DFT results

formula, space group, method, distance to the next valence band [eV]
calcium nitride fluoride, R3m, r²SCAN, 0.00
C₉H₇NO₄Zn, C2/c, r2SCAN+rVV10, 0.04
CuIn5Se8, P-42m, r2SCAN+rVV10, 0.00
C₁₅H₇N₃S₂, P2₁/m, r2SCAN+rVV10, 0.15
tin niobate, R3m, r²SCAN, 0.18
ScAlF6, Fm-3m, r²SCAN, 0.00
TbSrNaCl₆, P-31c, r2SCAN+rVV10, 0.00
barium hexafluorostannate, R-3m, r²SCAN, 0.36
Pb₂Cd₂K₃Rb, Pm, r²SCAN, 0.40
Ti₄ScBiBa₄O₁₅, Cmmm, r²SCAN, 0.00
ordered Ga₀.₈₇₅Al₀.₁₂₅As, F-43m, r²SCAN, 0.00
Y₂TeO₆, P321, r²SCAN, 0.02